Calculated properties

Within RPBE+D3, BeAu$_{4}$S$_{6}$ in R$\bar{3}$m, No. 166 is found to have a calculated band gap of 0.00 eV.
Within GGA-PBE, RbGeBrI$_{2}$ in Cm, No. 8 is found to have a hole effective mass m$_{h}$* harmonically averaged over directions of 0.324 m_0.
Within PW91, MoSeTe in P63mc is found to have a hole effective mass m$_{h}$* harmonically averaged over directions of 1.091 m_0.
Ge$_{7}$Si in C2/m, No. 12 ((001) biaxial strain, ε = +1%) was studied in GGA-PBE (remark: doubtful: the gap is so narrow that the bands may be crossed or inverted), where its calculated band gap equals 0.10 eV.